Computed values

Calculations on an In atom (bonded to 6 O; to 5 O without the defect; 3.02 Å from the defect) at interstitial H (charge -1; as a hydroxyl; nearest metals In at 2.6 Å, Zn at 2.6 Å, Ga at 2.7 Å, Ga at 2.8 Å and In at 3.0 Å) in amorphous InGaZnO4 with DFT-r2SCAN (remark: not checked against measurements; a learned potential made the glass; metals trap two of the electrons, and in HSE06 such forms are almost never as stable as charge +1; includes a lasting rearrangement of the glass; without the cell's charged background, about 0.2 eV higher per unit of positive charge; with the core hole its sign may differ) yield an initial-state In 1s core-level binding energy shift relative to the In average in the defect-free film of 0.08 eV and an initial-state chemical shift of the In 1s XPS binding energy from the same atom's defect-free value of 0.06 eV.